DFT results

HfN2Ti [P-6m2] was studied in r2SCAN (remark: doubtful), where its mean Fermi velocity equals 4.661 10⁵ m/s. MgZnO2 [P3m1] (P3m1 order with 50% unlike pairs) was studied in HSE06 (remark: doubtful: it includes the strain energy of another functional's geometry), where its energy relative to the P3m1 order with 33% unlike pairs equals -2.687 meV/atom. O5SnW [I4mm] (at 12 GPa) was studied in PBE, where its calculated smallest direct gap equals 2.158 eV. Within GLLB-SC, a sheet of YSnSbS4 (on the lattice of ScSnSbS4) (remark: doubtful) is found to have a mean electron mass of 0.99 electron masses. Within PBEsol, ScTiBiAlO6 [R3] (+0.8% biaxial strain in the (0001) plane) is found to have a lattice constant a of 5.435 Å, a lattice constant c of 13.41 Å, a density of 6.169 g/cm³, a mean distance to the nearest neighbour of 1.990 Å, a shortest distance from Bi to its first shell of neighbours of 2.283 Å and a longest distance from Bi to its first shell of neighbours of 2.283 Å. Within WC, BCo2Pd [Pnma] (remark: doubtful: it includes the strain energy of another functional's geometry) is found to have an energy of formation of -0.1 eV per atom. Within Tersoff (force field), silicon dioxide [Pna21] (-1.5% uniaxial strain along [001]) is found to have an energy relative to the unstrained cell of 1.015 meV/atom and a uniaxial stress, positive in tension of -1.366 GPa. A sheet of HfZrSn2Se8 (-1.2% uniaxial strain in its plane, at right angles to a shortest lattice vector) was studied in PBE, where its work function equals 5.8 eV. Within PBE+U, Al10KMnO17 [R3m] is found to have an energy of formation of -3.2 eV per atom. Within PET-OMat-S (machine-learned potential), GeNi4Si3 [Pm] is found to have a shear modulus (Hill average) of 58.47 GPa, a Young's modulus (Hill average) of 155.9 GPa, a Poisson's ratio (Hill average) of 0.333, a longitudinal speed of sound in a polycrystal of 5.993 km/s, a transverse speed of sound in a polycrystal of 2.998 km/s and an elastic Debye temperature of 431.5 K. Within HSE06@PBE, K2CaC2O6 [R-3m] (+1.5% uniaxial strain along [1-100]) is found to have a calculated band gap of 6.4 eV. Within r2SCAN+rVV10, lithium scandium tetrafluoride [R-3m] is found to have a calculated smallest direct gap of 6.585 eV. Ag2Al4IrNi [Pmm2] was studied in PBEsol, where its volume equals 15 Å³ per atom. As3Ta2 [C2/m] was studied in PBEsol, where its mean distance from the Ta site to its first shell of neighbours equals 2.818 Å. Within PBEsol, O6PbSrTi2 [P4/mmm] (+1% biaxial strain in the (001) plane) (remark: doubtful) is found to have a hole mass (harmonic mean over directions) of 1.401 m_e. NbTa3 [Cmmm] (on the lattice of NbW3) was studied in WC, where its density of states within about 0.2 eV of the Fermi level equals 1.262 states/eV per atom and its mean Fermi velocity equals 5.010 10⁵ m/s. half-Heusler PtSnTi [F-43m] was studied in PBE (remark: without LO-TO splitting), where its top optical phonon equals 207 cm⁻¹. Within PBE, Cu2OSe [P-4m2] (+0.8% biaxial strain in the (001) plane) is found to have a strain normal to the (001) plane of -0.659 %. Within MACE-MPA-0 (machine-learned potential), HfMn2V [Fm-3m] is found to have a longitudinal speed of sound in a polycrystal of 5.126 km/s, a transverse speed of sound in a polycrystal of 2.522 km/s and an elastic Debye temperature of 352.4 K. AsI2KSr2 [P-6m2] was studied in SCAN, where its energy of formation equals -1.6 eV per atom. CuPt-ordered AsIn2Sb was studied in optB88-vdW, where its shear modulus (Hill average) equals 19.75 GPa, its Young's modulus (Hill average) equals 51.01 GPa, its elastic constant C11 equals 70.23 GPa, its elastic constant C12 equals 28.11 GPa, its elastic constant C13 equals 22.99 GPa and its elastic constant C33 equals 78.20 GPa. Within PBE, La2LuO6Sc [Pm] (remark: doubtful: it includes the strain energy of another functional's geometry) is found to have an energy of formation of -3.5 eV per atom. gallium(III) arsenide was studied in PBE+D4, where its calculated smallest direct gap equals 0.369 eV. In the lab, GaAs (F-43m) shows a band gap of 1.42 eV (zincblende, 298 K). A two-dimensional (2D) nanosheet of lead sulphate was studied in HSE06@PBE, where its ionization potential equals 8.2 eV.